First-principles data

With mBEEF, we obtain for InSnSb (P63mc) (+2.4% uniaxial strain along [0001], other dimensions held) a density of states N(E) averaged over approximately E_F ± 0.2 eV of 0.417 states/eV per atom.
With SCAN+rVV10, we obtain for NbMoS3Se (P3m1) a density of states N(E) averaged over approximately E_F ± 0.2 eV of 0.474 states/eV per atom.